With r2SCAN, we obtain for an O atom (bonded to 1 In, 1 Ga and 2 Zn; 3.04 Å from the defect) at an O vacancy with one H 3.9 Å away (charge -1; as H on metal; the missing O was bonded to 1 Ga and 3 Zn; the metals nearest to the vacant site are Ga at 1.6 Å, Zn at 1.6 Å, Ga at 2.0 Å, Ga at 3.2 Å and Ga at 3.3 Å) in a-InGaZnO (In:Ga:Zn = 1:3:2) (remark: not checked against measurements; a learned potential made the glass; it may ionize in a larger cell; metals trap two of the electrons, and in HSE06 such forms are almost never as stable as charge +1; without the cell's charged background, about 0.2 eV higher per unit of positive charge; with the core hole its sign may differ) an initial-state oxygen 1s core-electron binding energy minus its mean value in the film without defects of -0.14 eV and an initial-state chemical shift of the O 1s XPS binding energy from the same atom's defect-free value of 0.04 eV. With r2SCAN+rVV10, we obtain for the reaction B-O + HCl → B-Cl + H-O of one molecule with one B-O bond in borosilicate glass with four B to 15 Si (modelled as Si30B8O72) (at one 1.36 Å bond picked as typical, with the attacked B bonded to 3 O, and the leaving O to 1 B and 1 Si at an angle of 149° to the bond, at the transition state) (remark: the glass is a bond-switching model; the attacked bond doesn't fully break) an imaginary frequency (rest of the glass fixed) of 397 cm-1, a d(B–O) between the attacked and leaving atoms of 1.54 Å, a distance between the attacked B and the Cl of the molecule of 2.30 Å, a separation of the migrating hydrogen from the molecule-derived chlorine of 1.71 Å and an O(leaving)–H(transferred) distance of 1.09 Å. With B3LYP-D4/C-PCM, we obtain for the first intermediate in the aqueous cleavage of the Si-H bond of SiH2(CH3)-H (a cluster model of hydrogen-rich SiC or SiCO) by OH⁻ (3 further explicit waters, etchant at 1 mol/L, associative path; at this point: adduct) a silicon–hydrogen separation along the bond to the leaving group of 1.502 Å, a silicon–oxygen distance in the new bond of 1.971 Å and an angle between the newly formed bond and the leaving-group bond of 87 degrees. With PBEsol on r2SCAN geometries, we obtain for Na diffusion by exchange with a vacancy in zirconium diboride (P6/mmm) (on the Zr sublattice, in a pair with one Zr vacancy) (remark: not checked against measurements; a lower, disordered structure isn't counted; activation energies built on it missed their lab check) a barrier to migration parallel to the (001) plane of 5.02 eV, an upper bound on the 3D migration barrier of 8.48 eV and a highest transition-state energy among the impurity hops, referenced to the ground-state impurity–vacancy complex of 1.97 eV. With rev-vdW-DF2, we obtain for hexafluorobutadiene adsorbed on bare TiN(111), ending in Ti (coverage 1.08 per nm², reacted: split into 5 × F (on Ti) and C4F (on Ti), 5 C-F bonds opened) (remark: the same calculation in r2SCAN+rVV10 missed its lab check; other products may be lower) a ΔE_ads, reactive, from the gas phase (exothermic < 0) of -19.53 eV. Calculations on As on N's site next to As on N's site in wurtzite GaN (P63mc) (charge +1, spin 1/2, about Cs symmetry, nucleus: Ga with 4 N at 1.95 to 1.96 Å, 3.31 Å from the atom with the most spin, mean of 2 alike) with DD-PBE0 on HSE06 geometries yield a C_Q(⁶⁹Ga) of 5.24 MHz and a ∫(ρ↑ − ρ↓) dV over the atom's Voronoi cell of 0.001 electrons. Calculations on an added boron atom in amorphous WN (single cell, transition state limiting the easiest percolating path, nearest neighbors N 1.43 Å and W 2.11, 2.43, 2.55, 2.59, 2.69 Å, ZPE not included) with r2SCAN (remark: not checked against measurements; a most stable site has a host atom moved to another place, and a lower one may have been missed; one hop may have a higher saddle; an unconverged hop may be higher; for H in metallic glasses such barriers are mostly above the measured ones; a learned potential made the glass) yield a diffusion energy barrier of 3.65 eV. With r2SCAN + T-matrix, we obtain for a Mn-on-Sn substitution in rutile tin dioxide (neutral charge state, spin magnetic moment 3 μ_B) (remark: not checked against measurements; leaves out scattering by the defect's spin or reorientation) a lowest resonance frequency of phonon scattering from scattering phase shifts, sharp and broad resonances alike of 4.4 THz. With RPBE on r2SCAN+rVV10 geometries, we obtain for a ferroelectric Pca2_1 Hf0.5Zr0.5O2(001) film sandwiched between Mo(110) electrodes under short-circuit conditions (8 cation planes thick, ordered alloy, bcc Mo strained to fit the film, abrupt single-domain model, polarization counted from cubic fluorite, with La in place of all the outermost cations and 1/2 O removed for each outermost cation at its top interface, at the bottom electrode) (remark: the same calculation in r2SCAN+rVV10 missed its lab check; includes any change in the interface's bonding) a Δφ_Bn on switching P from pointing toward the electrode to pointing away from it of 0.09 eV. With ωB97M-V//r2SCAN+rVV10, we obtain for the reaction Mn(OCH3)2* → Mn vacancy + Mn(OCH3)2(g) at a top Mn atom (originally bonded to 5 Cl) on MnCl2 (10-14) surface (A = 1.58 nm² per surface cell) (remark: not checked against measurements) an E_des of the etch product of 4.02 eV. Calculations on CH3NH2* → CH2NH2* + H* on Pt(111) with rev-vdW-DF2 (remark: not checked against measurements) yield an energy of reaction with all species adsorbed separately of -0.07 eV. With RPBE//rev-vdW-DF2, we obtain for Si(CH3)2 on the (101) face of Al/Cu-terminated θ-CuAl2 (remark: the same calculation in rev-vdW-DF2 missed its lab check) a ΔE_f (vs. CH4(g), SiH4(g), H2(g)) of 0.98 eV.